Calculated properties

Ce3AgGeS7 (P63) (at 600 K) was studied in r²SCAN, where its lattice thermal conductivity equals 0.99 W/(m K), its isotopically pure lattice thermal conductivity equals 1.0 W/(m K), its lattice thermal conductivity in 100 nm grains equals 0.86 W/(m K), its lattice thermal diffusivity equals 0.56 mm²/s, its isochoric heat capacity equals 1.78 MJ/(m³ K) and its heat capacity weighted anharmonic linewidth percent of frequency equals 4.8. Ag2 In1 Mn1 Se4 (I4̄) (temp. 300 K) was studied in r²SCAN+rVV10 (remark: metallic, and in good metals electrons carry most of the heat; the lattice part leaves out scattering by electrons, so may be too high), where its lattice thermal conductivity equals 0.90 W/(m K), its isotopically pure lattice thermal conductivity equals 0.90 W/(m K), its lattice thermal conductivity in 100 nm grains equals 0.68 W/(m K), its lattice thermal diffusivity equals 0.59 mm²/s, its isochoric heat capacity equals 1.53 MJ/(m³ K) and its heat capacity weighted anharmonic linewidth percent of frequency equals 5.4. As1 Be1 Li1 (P4/nmm) (temp. 300 K) was studied in r²SCAN, where its lattice thermal conductivity equals 8.2 W/(m K), its isotopically pure lattice thermal conductivity equals 8.2 W/(m K), its lattice thermal conductivity in 100 nm grains equals 5.8 W/(m K), its lattice thermal diffusivity equals 3.3 mm²/s, its isochoric heat capacity equals 2.44 MJ/(m³ K) and its heat capacity weighted anharmonic linewidth percent of frequency equals 2.8. monoclinic CaSi₂O₅ (temp. 600 K) was studied in r²SCAN, where its lattice thermal conductivity equals 5.8 W/(m K), its isotopically pure lattice thermal conductivity equals 5.8 W/(m K), its lattice thermal conductivity in 100 nm grains equals 4.8 W/(m K), its lattice thermal diffusivity equals 1.6 mm²/s, its isochoric heat capacity equals 3.59 MJ/(m³ K) and its heat capacity weighted anharmonic linewidth percent of frequency equals 2.9. Al2 Ba1 O8 Si2 (P2₁/c) (temp. 300 K) was studied in r²SCAN, where its lattice thermal conductivity (a) equals 3.7 W/(m K), its lattice thermal conductivity (b) equals 3.2 W/(m K) and its lattice thermal conductivity (c) equals 3.6 W/(m K). As measured, Al2 Ba1 O8 Si2 (celsian, C2/c) has a thermal conductivity of 1.42 W/(m K) (bulk mineral average, from water-saturated powder, needle probe) and a thermal conductivity of 1.42 W/(m K) (bulk average, natural mineral, from water-saturated powder, needle probe). Within r²SCAN, GdNiSb (F-43m) (at 300 K) is found to have a lattice thermal conductivity of 6.8 W/(m K), an isotopically pure lattice thermal conductivity of 7.0 W/(m K), a lattice thermal conductivity in 100 nm grains of 5.0 W/(m K), a lattice thermal diffusivity of 3.7 mm²/s, an isochoric heat capacity of 1.85 MJ/(m³ K) and a heat capacity weighted anharmonic linewidth percent of frequency of 1.2. Within r²SCAN, Be1 P2 (P2₁/c) (temp. 600 K) is found to have a lattice thermal conductivity (a) of 26 W/(m K), a lattice thermal conductivity (b) of 32 W/(m K) and a lattice thermal conductivity (c) of 42 W/(m K). ScSbS3 (P21/m) (at 300 K) was studied in r²SCAN+rVV10, where its lattice thermal conductivity equals 5.2 W/(m K), its isotopically pure lattice thermal conductivity equals 5.2 W/(m K), its lattice thermal conductivity in 100 nm grains equals 3.1 W/(m K), its lattice thermal diffusivity equals 3.2 mm²/s, its isochoric heat capacity equals 1.64 MJ/(m³ K) and its heat capacity weighted anharmonic linewidth percent of frequency equals 1.7. Within r²SCAN, Cu2 Mn1 S4 Si1 (Pmn2₁) (temp. 300 K) is found to have a lattice thermal conductivity of 4.5 W/(m K), an isotopically pure lattice thermal conductivity of 4.6 W/(m K), a lattice thermal conductivity in 100 nm grains of 2.1 W/(m K), a lattice thermal diffusivity of 2.3 mm²/s, an isochoric heat capacity of 1.98 MJ/(m³ K) and a heat capacity weighted anharmonic linewidth percent of frequency of 2.6. Bi2 I1 O4 Tm1 (P4/mmm) (temp. 300 K) was studied in r²SCAN, where its lattice thermal conductivity equals 5.2 W/(m K), its isotopically pure lattice thermal conductivity equals 5.2 W/(m K), its lattice thermal conductivity in 100 nm grains equals 4.0 W/(m K), its lattice thermal diffusivity equals 2.7 mm²/s, its isochoric heat capacity equals 1.96 MJ/(m³ K) and its heat capacity weighted anharmonic linewidth percent of frequency equals 3.2. Within r²SCAN, LiSr3Be3(BO3)3F4 (R3m) (at 300 K) is found to have a lattice thermal conductivity of 1.8 W/(m K), an isotopically pure lattice thermal conductivity of 1.8 W/(m K), a lattice thermal conductivity in 100 nm grains of 1.6 W/(m K), a lattice thermal diffusivity of 0.75 mm²/s, an isochoric heat capacity of 2.36 MJ/(m³ K) and a heat capacity weighted anharmonic linewidth percent of frequency of 2.8. Within r²SCAN, Be1 Se2 Zn1 (Pmn2₁) (temp. 600 K) is found to have a lattice thermal conductivity (a) of 9.3 W/(m K), a lattice thermal conductivity (b) of 7.1 W/(m K) and a lattice thermal conductivity (c) of 7.3 W/(m K).